First-principles data

[DFT-PBEsol] a single Zr adatom on bare anatase TiO2(101) (remark: the same calculation in r2SCAN+rVV10 missed its lab check on barriers; the adatom is metastable, as it's lower once it enters or rearranges the surface): activation energy for adatom hopping along the easiest direction = 1.803 eV
[rev-vdW-DF2] single B adatom on unpassivated Ti-terminated TiN(111) (remark: the same calculation in r2SCAN+rVV10 missed its lab check on barriers; the program warned about an electronic state): activation energy for adatom hopping along the easiest direction = 0.791 eV
[HSE06//r2SCAN+rVV10] single W adatom on monolayer WSe2 under 1.5% of biaxial tension (remark: the same calculation in r2SCAN+rVV10 missed its lab check on barriers; the adatom is metastable, as it's lower once it enters or rearranges the surface): activation energy for adatom hopping along the easiest direction = 0.180 eV
[r2SCAN+rVV10] isolated Zn atom adsorbed on the basal plane of single-layer 1T-HfS2 (remark: this method missed its lab check on barriers): activation energy for adatom hopping along the easiest direction = 0.041 eV
[rev-vdW-DF2] lone H adatom on bare wurtzite ZnO(10-10) (remark: the same calculation in r2SCAN+rVV10 missed its lab check on barriers): activation energy for adatom hopping along the easiest direction = 1.058 eV, hopping diffusion barrier along the second easiest direction = 1.925 eV
[RPBE] one adsorbed In atom on an Al(100) substrate (remark: the same calculation in r2SCAN+rVV10 missed its lab check on barriers): activation energy for adatom hopping along the easiest direction = 0.233 eV
[DFT-PBEsol] one adsorbed S atom on an Mg(0001) substrate (remark: the same calculation in r2SCAN+rVV10 missed its lab check on barriers): activation energy for adatom hopping along the easiest direction = 0.249 eV
[DFT-PBEsol] one adsorbed Pb atom on an Ir(100) substrate (remark: the same calculation in r2SCAN+rVV10 missed its lab check on barriers): activation energy for adatom hopping along the easiest direction = 0.562 eV
[DFT-PBEsol] one Ni adatom on strained Au(111) (εxx = εyy = +1.5%) (remark: not checked against measurements): activation energy for adatom hopping along the easiest direction = 0.160 eV, activation barrier for atomic exchange between the adatom and the surface layer = 0.809 eV
[r2SCAN+rVV10] a single Au adatom on Pd(100) (remark: this method missed its lab check on barriers; the slab's magnetism may be an artefact): activation energy for adatom hopping along the easiest direction = 0.664 eV, activation barrier for atomic exchange between the adatom and the surface layer = 0.967 eV
[HSE06//r2SCAN+rVV10] isolated Mo atom adsorbed on the basal plane of single-layer 1T-ZrS2 (remark: the same calculation in r2SCAN+rVV10 missed its lab check on barriers; assumes that the spin changes freely along the path): activation energy for adatom hopping along the easiest direction = 1.579 eV
[DFT-PBEsol] isolated Cr adatom on graphene (remark: the same calculation in r2SCAN+rVV10 missed its lab check on barriers): activation energy for adatom hopping along the easiest direction = 0.071 eV